Calculated properties

Task: estimate the PBEsol on r²SCAN geometries result for Y migration by the vacancy mechanism in Mo2C in Pbcn (on Mo's site, paired with a vacancy of Mo, axes a < c < b, rich limits set by the pure elements or spontaneous vacancies, ignoring other compounds) (remark: the same calculation in r2SCAN missed its lab check; diffusion in real samples may be far faster).
Answer: diffusion activation energy at the equilibrium vacancy concentration under Mo-rich conditions 5.45 eV and diffusion activation energy at the equilibrium vacancy concentration under C-rich conditions 5.14 eV

Task: estimate the optB86b-vdW on r²SCAN geometries result for Re diffusion by exchange with a vacancy in PtAl2 in Fm-3m (at an Al lattice site with a paired Al vacancy, rich limits bounded by the pure elements or by spontaneously forming vacancies, no competing compounds included) (remark: the same calculation in r2SCAN missed its lab check; a structure wasn't relaxed in its final electronic state; diffusion in real samples may be far faster).
Answer: diffusion activation energy at the equilibrium vacancy concentration under Pt-rich conditions 2.65 eV and diffusion activation energy at the equilibrium vacancy concentration under Al-rich conditions 3.97 eV

Task: estimate the DFT-r2SCAN result for Y diffusion by exchange with a vacancy in Mo in Im-3m (Mo-site substitutional–vacancy pair, vacancy also on the Mo site) (remark: this method missed its lab check on differences between solutes).
Answer: diffusion activation energy at the equilibrium vacancy concentration 4.18 eV and activation energy for diffusion with a frozen-in vacancy concentration 1.07 eV

Task: estimate the DFT-r2SCAN result for Mg diffusion by exchange with a vacancy in RuTi in Pm-3m (at a Ru lattice site with a paired Ru vacancy, rich limits bounded by the pure elements or by spontaneously forming vacancies, no competing compounds included) (remark: this method missed its lab check; an upper bound; diffusion in real samples may be far faster).
Answer: diffusion activation energy at the equilibrium vacancy concentration under Ru-rich conditions 7.12 eV and diffusion activation energy at the equilibrium vacancy concentration under Ti-rich conditions 5.43 eV

Q: What does RPBE on r²SCAN geometries give for Ca diffusion by exchange with a vacancy in IrO2 in P4_2/mnm (at an Ir lattice site with a paired Ir vacancy, rich limits bounded by the pure elements or by spontaneously forming vacancies, no competing compounds included) (remark: the same calculation in r2SCAN missed its lab check; a structure wasn't relaxed in its final electronic state; diffusion in real samples may be far faster)?
A: The diffusion activation energy at the equilibrium vacancy concentration under Ir-rich conditions is 6.35 eV and the diffusion activation energy at the equilibrium vacancy concentration under O-rich conditions is 4.53 eV.

Task: estimate the optB86b-vdW on r²SCAN geometries result for Rh migration by the vacancy mechanism in Os in P63/mmc (on Os's site, paired with a vacancy of Os) (remark: the same calculation in r2SCAN missed its lab check on differences between solutes).
Answer: diffusion activation energy at the equilibrium vacancy concentration 6.21 eV and activation energy for diffusion with a frozen-in vacancy concentration 2.90 eV

Q: What does PBEsol on r²SCAN geometries give for Na migration by the vacancy mechanism in Mo3Si in Pm-3n (on Mo's site, paired with a vacancy of Mo, rich limits set by the pure elements or spontaneous vacancies, ignoring other compounds) (remark: the same calculation in r2SCAN missed its lab check; diffusion in real samples may be far faster)?
A: The diffusion activation energy at the equilibrium vacancy concentration under Mo-rich conditions is 4.82 eV and the diffusion activation energy at the equilibrium vacancy concentration under Si-rich conditions is 4.33 eV.

Q: What does PBEsol on r²SCAN geometries give for Pd diffusion by exchange with a vacancy in TaSi2 in P6_222 (at a Si lattice site with a paired Si vacancy, rich limits bounded by the pure elements or by spontaneously forming vacancies, no competing compounds included) (remark: the same calculation in r2SCAN missed its lab check; diffusion in real samples may be far faster)?
A: The diffusion activation energy at the equilibrium vacancy concentration under Ta-rich conditions is 2.24 eV and the diffusion activation energy at the equilibrium vacancy concentration under Si-rich conditions is 3.11 eV.

Q: What does DFT-r2SCAN give for Na diffusion by exchange with a vacancy in V2AlC in P6_3/mmc (Al-site substitutional–vacancy pair, vacancy also on the Al site) (remark: this method missed its lab check; diffusion in real samples may be far faster)?
A: The activation energy of diffusion with equilibrium vacancies, referenced to bulk Al is 3.90 eV.

Task: estimate the PBEsol on r²SCAN geometries result for Be diffusion by exchange with a vacancy in IrSi in Pnma (Si sublattice, paired with V_Si, lattice parameters b < a < c, rich limits at the elemental references or the onset of spontaneous vacancy formation, other compounds not considered) (remark: the same calculation in r2SCAN missed its lab check; diffusion in real samples may be far faster).
Answer: diffusion activation energy at the equilibrium vacancy concentration under Ir-rich conditions 2.95 eV and diffusion activation energy at the equilibrium vacancy concentration under Si-rich conditions 4.41 eV

Q: What does RPBE on r²SCAN geometries give for Bi diffusion by exchange with a vacancy in Hf in P6_3/mmc (Hf-site substitutional–vacancy pair, vacancy also on the Hf site) (remark: the same calculation in r2SCAN missed its lab check on differences between solutes)?
A: The diffusion activation energy at the equilibrium vacancy concentration is 2.73 eV and the activation energy for diffusion with a frozen-in vacancy concentration is 0.49 eV.

Task: estimate the DFT-r2SCAN result for Cu diffusion by exchange with a vacancy in NiSi2 in Fm-3m (at a Si lattice site with a paired Si vacancy, rich limits bounded by the pure elements or by spontaneously forming vacancies, no competing compounds included) (remark: this method missed its lab check; diffusion in real samples may be far faster).
Answer: diffusion activation energy at the equilibrium vacancy concentration under Ni-rich conditions 1.79 eV and diffusion activation energy at the equilibrium vacancy concentration under Si-rich conditions 1.95 eV

Task: estimate the RPBE on r²SCAN geometries result for Y migration by the vacancy mechanism in RhSi in Pnma (on Rh's site, paired with a vacancy of Rh, axes b < a < c, rich limits set by the pure elements or spontaneous vacancies, ignoring other compounds) (remark: the same calculation in r2SCAN missed its lab check; may not be converged with the cell's size; an upper bound; diffusion in real samples may be far faster).
Answer: diffusion activation energy at the equilibrium vacancy concentration under Rh-rich conditions 3.54 eV and diffusion activation energy at the equilibrium vacancy concentration under Si-rich conditions 1.96 eV

Task: estimate the optB86b-vdW on r²SCAN geometries result for Re diffusion by exchange with a vacancy in Ru2Al3 in I4/mmm (at an Al lattice site with a paired Al vacancy, rich limits bounded by the pure elements or by spontaneously forming vacancies, no competing compounds included) (remark: the same calculation in r2SCAN missed its lab check; diffusion in real samples may be far faster).
Answer: diffusion activation energy at the equilibrium vacancy concentration under Ru-rich conditions 2.56 eV and diffusion activation energy at the equilibrium vacancy concentration under Al-rich conditions 3.67 eV

Task: estimate the PBEsol on r²SCAN geometries result for Co diffusion by exchange with a vacancy in Ni2Si in Pnma (Ni sublattice, paired with V_Ni, lattice parameters b < a < c, rich limits at the elemental references or the onset of spontaneous vacancy formation, other compounds not considered) (remark: the same calculation in r2SCAN missed its lab check; diffusion in real samples may be far faster).
Answer: diffusion activation energy at the equilibrium vacancy concentration under Ni-rich conditions 2.63 eV and diffusion activation energy at the equilibrium vacancy concentration under Si-rich conditions 1.69 eV

Task: estimate the DFT-r2SCAN result for Y migration by the vacancy mechanism in VN in P-6m2 (on V's site, paired with a vacancy of V, rich limits set by the pure elements or spontaneous vacancies, ignoring other compounds) (remark: this method missed its lab check; a structure wasn't relaxed in its final electronic state; diffusion in real samples may be far faster).
Answer: diffusion activation energy at the equilibrium vacancy concentration under V-rich conditions 6.14 eV and diffusion activation energy at the equilibrium vacancy concentration under N-rich conditions 3.43 eV

Task: estimate the RPBE on r²SCAN geometries result for Sc migration by the vacancy mechanism in TaC in Fm-3m (on Ta's site, paired with a vacancy of Ta, rich limits set by the pure elements or spontaneous vacancies, ignoring other compounds) (remark: the same calculation in r2SCAN missed its lab check; a saddle isn't fully relaxed; diffusion in real samples may be far faster).
Answer: diffusion activation energy at the equilibrium vacancy concentration under Ta-rich conditions 8.01 eV and diffusion activation energy at the equilibrium vacancy concentration under C-rich conditions 7.59 eV

Q: What does DFT-r2SCAN give for vacancy-mediated Ag self-diffusion in Ag in Fm-3m (native-atom diffusion, not impurity diffusion)?
A: The diffusion activation energy at the equilibrium vacancy concentration is 1.45 eV.

Task: estimate the DFT-r2SCAN result for Ag migration by the vacancy mechanism in RuSi in Pm-3m (on Si's site, paired with a vacancy of Si, rich limits set by the pure elements or spontaneous vacancies, ignoring other compounds) (remark: this method missed its lab check; may not be converged with the cell's size; diffusion in real samples may be far faster).
Answer: diffusion activation energy at the equilibrium vacancy concentration under Ru-rich conditions 2.70 eV and diffusion activation energy at the equilibrium vacancy concentration under Si-rich conditions 2.97 eV

Task: estimate the PBEsol on r²SCAN geometries result for Si diffusion by exchange with a vacancy in OsAl in Pm-3m (at an Al lattice site with a paired Al vacancy, rich limits bounded by the pure elements or by spontaneously forming vacancies, no competing compounds included) (remark: the same calculation in r2SCAN missed its lab check; an upper bound; diffusion in real samples may be far faster).
Answer: diffusion activation energy at the equilibrium vacancy concentration under Os-rich conditions 6.03 eV and diffusion activation energy at the equilibrium vacancy concentration under Al-rich conditions 6.74 eV

Task: estimate the PBEsol on r²SCAN geometries result for Fe diffusion by exchange with a vacancy in ScAl in Pm-3m (at an Al lattice site with a paired Al vacancy, rich limits bounded by the pure elements or by spontaneously forming vacancies, no competing compounds included) (remark: the same calculation in r2SCAN missed its lab check; the whole cell distorts, so it may depend on the cell's size; an upper bound; diffusion in real samples may be far faster).
Answer: diffusion activation energy at the equilibrium vacancy concentration under Sc-rich conditions 3.19 eV and diffusion activation energy at the equilibrium vacancy concentration under Al-rich conditions 4.12 eV

Task: estimate the RPBE on r²SCAN geometries result for Sn diffusion by exchange with a vacancy in TiTaN2 in I4_1/amd (ordered alloy, substitutional on the N site, paired with a N vacancy) (remark: the same calculation in r2SCAN missed its lab check; diffusion in real samples may be far faster).
Answer: Ea for diffusion, equilibrium cv, vs. N2 2.98 eV

Task: estimate the DFT-r2SCAN result for Si diffusion by exchange with a vacancy in W in Pm-3n (W-site substitutional–vacancy pair, vacancy also on the W site) (remark: this method missed its lab check on differences between solutes).
Answer: diffusion activation energy at the equilibrium vacancy concentration 6.28 eV and activation energy for diffusion with a frozen-in vacancy concentration 2.52 eV

Task: estimate the optB86b-vdW on r²SCAN geometries result for Sn migration by the vacancy mechanism in Ti2AlN in P63/mmc (on Al's site, paired with a vacancy of Al) (remark: the same calculation in r2SCAN missed its lab check; diffusion in real samples may be far faster).
Answer: activation energy of diffusion with equilibrium vacancies, referenced to bulk Al 3.59 eV